Computed values

With a mean-field microkinetic model on rev-vdW-DF2 (worse than guessing on published processes), we obtain for thermal atomic layer deposition of ruthenium on Ru(10-11) with Ru(C6H6)(CHD) as precursor and O3 as co-reactant (doses: 10 Pa for 2 s then 100 Pa for 10 s, with 5 s purges, chd: 1,3-cyclohexadiene) (remark: this model missed its lab check; the model has no sink for the precursor's carbon, so any that stays limits growth; saturation is unsure, as dense layers rebuild the surface; self-limited growth) a net Ru growth per cycle (300 °C) of 2.3 atoms/nm² and a net Ru growth per cycle (400 °C) of 2.6 atoms/nm².